compound	method	remark	density [g/cm³]
amorphous Hf75Sr25 oxide	r2SCAN+rVV10	a learned potential made the glass	8.15